DFT results

Task: estimate the PBEsol result for ordered GeSe₀.₅Te₀.₅ (space group Cm, no. 8) (+2% (010) biaxial strain) (remark: doubtful: the gap is so narrow that the bands may be inverted).
Answer: electron effective mass 0.22 electron masses

Task: estimate the PBE result for SnSiO4 (space group C2221).
Answer: electron effective mass 0.58 electron masses

Task: estimate the r2SCAN+rVV10 result for zinc-blende InP (space group F-43m).
Answer: electron effective mass 0.08 electron masses
Experiment gives it an electron mass of 0.077 m_e (conductivity).

Task: estimate the LDA result for Zn₂MgO₃ (space group C2/m, no. 12) (+0.8% [100] uniaxial strain).
Answer: electron effective mass 0.24 electron masses

Q: What does r2SCAN+D3(BJ)-ATM give for Li2H6SeSO10 (space group P1) (+1.6% biaxial strain in the (010) plane, other dimensions held) (remark: doubtful: this method may have relaxed the cell to another structure than the given one)?
A: The electron effective mass is 0.83 electron masses.

Q: What does PBE give for lithium lead iodide (LiPbI₃) (space group Pm3̄m, no. 221)?
A: The electron effective mass is 0.17 electron masses.

Task: estimate the LDA result for cesium strontium chloride (CsSrCl₃) (space group P1, no. 1).
Answer: electron effective mass 0.41 electron masses

Q: What does TASK give for rutile titania (space group P4₂/mnm, no. 136) (at p = 3 GPa) (remark: doubtful)?
A: The electron effective mass is 0.90 electron masses.
Experimentally, TiO2 (anatase, I41/amd) at ambient pressure has an electron mass of 1 m_e (approximate).

Task: estimate the GLLB-SC result for a nanosheet of Sc₂SeTe₂ (+2.4% in-plane uniaxial strain perpendicular to the shortest lattice vector) (remark: doubtful).
Answer: electron effective mass 0.49 electron masses

Q: What does SCAN give for ordered Si₀.₅Sn₀.₅ (space group R3m, no. 160) (-2% (0001) biaxial strain) (remark: doubtful)?
A: The electron effective mass is 0.23 electron masses.

Q: What does LDA give for hexagonal cadmium telluride (space group P6₃mc, no. 186)?
A: The electron effective mass is 0.06 electron masses.
Experimentally, CdTe (zincblende, F-43m) has an electron mass of 0.11 m_e (300 K).

Task: estimate the r2SCAN+D4 result for cubic perovskite potassium magnesium trifluoride.
Answer: electron effective mass 0.52 electron masses

Q: What does LAK give for HgSr₂B₂O₆ (space group R3̄m, no. 166) (-2% (0001) biaxial strain)?
A: The electron effective mass is 0.40 electron masses.

Q: What does PBE+D3(BJ) give for ordered AlSe₀.₅S₀.₅ (space group R3m, no. 160) (+1.2% (0001) biaxial strain)?
A: The electron effective mass is 0.48 electron masses.

Q: What does PBE+U give for NbVLi₂O₆ (space group R3̄, no. 148) (remark: doubtful)?
A: The electron effective mass is 0.59 electron masses.

Task: estimate the LDA (VWN) result for hexagonal cadmium selenide (+1.2% (0001) biaxial strain) (remark: doubtful: the gap is so narrow that the bands may be inverted).
Answer: electron effective mass 0.03 electron masses
Experimentally, unstrained CdSe (P63mc) has an electron mass of 0.13 m_e (at Γ).